DFT results

| formula | symmetry | method | remark | largest atomic moment [μB] | magnetisation [T] | lead of parallel spins over the best other order [meV per magnetic atom] |
|---|---|---|---|---|---|---|
| Mo7Si15BAsO48 | P1 | r2SCAN+U | the magnetic order is undecided | 1.06 | 0.03 | -6 |
| EuMg8Hg23Te32 | P-42m | r2SCAN+rVV10 | the magnetic order is undecided | 6.85 | 0.04 | 2 |